Formula & Space group & Method & Surface energy [J/m2] \\
\hline
(10-14)-oriented HfNi₆Si₄ surface & R-3m & r2SCAN & 2.0 \\
(0001)-oriented PtSeS surface & P3m1 & r2SCAN+D4 & 0.2 \\
(110)-oriented Ti₃Sn₇O₂₀ surface & Cmmm & r2SCAN & 1.3 \\
(100)-oriented Sr₂Ru₃O₁₀ surface & C2/m & r2SCAN+rVV10 & 0.6 \\